Computed values

[a mean-field microkinetic model on rev-vdW-DF2 (worse than guessing on published processes)] thermal ALD of NiAl on Al-terminated NiAl(100) from Ni(CH2CHCH2)2, then Al(CH3CH(CH2)CH3)3, doses: 10 Pa for 2 s then 100 Pa for 10 s, with 5 s purges (remark: this model missed its lab check; growth from the precursor alone may be false; the model has no sink for the precursor's carbon, so any that stays limits growth; no growth of NiAl, with solid C favoured; that may be false, as this functional puts deposition too far uphill; the co-reactant alone keeps depositing its own metal): net Al growth per cycle (100 °C) = 0.00 atoms/nm², net Ni growth per cycle (100 °C) = 0.00 atoms/nm², net Al growth per cycle (200 °C) = 0.00 atoms/nm², net Ni growth per cycle (200 °C) = 0.00 atoms/nm², net Al growth per cycle (300 °C) = 0.00 atoms/nm², net Ni growth per cycle (300 °C) = 0.00 atoms/nm²
[a mean-field microkinetic model on RPBE//rev-vdW-DF2 (worse than guessing on published processes)] thermal ALD of CuAl2 on Al/Cu-terminated θ-CuAl2(101) from [CuI]3, then Al(N(CH3)2)3, then H2, doses: 10 Pa for 2 s then 100 Pa for 10 s then 100 Pa for 10 s, with 5 s purges (remark: this model missed its lab check; growth may be false or begin too cold, as the functionals may put it too far downhill; growth from the precursor alone may be false; saturation is unsure, as dense layers rebuild the surface; no growth of CuAl2): net Al growth per cycle (100 °C) = 0.00 atoms/nm², net Cu growth per cycle (100 °C) = 0.046 atoms/nm²
[a mean-field microkinetic model on rev-vdW-DF2 (worse than guessing on published processes)] thermal ALD of CuAl on Al/Cu-terminated η2-CuAl(001) (axes b < c < a) from Cu(P(CH3)3)Cp, then Al(CH3)2Cl, then H2, doses: 10 Pa for 2 s then 100 Pa for 10 s then 100 Pa for 10 s, with 5 s purges (remark: this model missed its lab check; the precursor already loosens a ligand as it lands; the model has no sink for the precursor's carbon, so any that stays limits growth; saturation is unsure, as dense layers rebuild the surface; self-limited growth, off the film's composition, with solid C favoured): net Al growth per cycle (200 °C) = 0.0081 atoms/nm², net Cu growth per cycle (200 °C) = 0.40 atoms/nm²
[a mean-field microkinetic model on optB88-vdW//rev-vdW-DF2 (worse than guessing on published processes)] thermal ALD cycle Ni(CO)4 → purge → Al(CH3)2Cl → purge → H2 → purge for Ni2Al3 on the Al-terminated (10-11) surface of Ni2Al3, doses: 10 Pa for 2 s then 100 Pa for 10 s then 100 Pa for 10 s, with 5 s purges (remark: this model missed its lab check; growth from the precursor alone may be false; the model has no sink for the precursor's carbon, so any that stays limits growth; no growth of Ni2Al3, with solid C favoured; that may be false, as this functional puts deposition too far uphill; a gap in growth may be false, as a full layer can jam in the model): net Al growth per cycle (200 °C) = 0.016 atoms/nm², net Ni growth per cycle (200 °C) = 0.00 atoms/nm²